rhombohedral LuScC₃N₆ (space group No. 146) | DFT (r2SCAN) | bulk modulus B_0: 68 GPa
tetragonal Ca₂MgZnN (space group No. 123) | HSE12s | bulk modulus B_0: 56 GPa